We ran PBE on BaAl2ZrO6 in Imm2 and found that its formation energy is -2.91 eV/atom.
We ran rigid-ion Morse (force field) on GeSiO4 in Pmn21 (+2.4% biaxial strain in the (001) plane, other dimensions held) and found that its energy relative to the unstrained cell is 21.70 meV/atom and its mean in-plane stress, positive in tension is 15.49 GPa.
When Ge3SiO8 in R-3 (-2% biaxial strain in the (10-10) plane) is calculated with rigid-ion Morse (force field), the energy relative to the unstrained cell is 10.96 meV/atom and the mean in-plane stress, positive in tension is -10.39 GPa.
When Sn4S5Se3 in R3m (-1.6% biaxial strain in the (0001) plane) is calculated with LDA, the strain normal to the (0001) plane is 0.719 %.